Simulation summary

## LaYAlSi (space group #38)
DFT-r2SCAN results
elastic stiffness constant C11: 127 GPa
elastic stiffness constant C12: 38.7 GPa
elastic stiffness constant C13: 30.2 GPa
elastic stiffness constant C22: 111 GPa
elastic stiffness constant C23: 43.5 GPa
elastic stiffness constant C33: 133 GPa

## Fe2TiCl8 (space group #12)
r²SCAN+U+rVV10 results
c-axis electron effective mass: 3.4 mₑ
b-axis electron effective mass: 27 mₑ

## MnRe2O8 (space group #12)
r²SCAN+U+rVV10 results
magnetic moment: 0.00 μB per atom

## Na2CePuBr8 (space group #10)
r²SCAN+U results
energy above the ground-state hull: 29 meV per atom
theoretical density: 4.26 g/cm3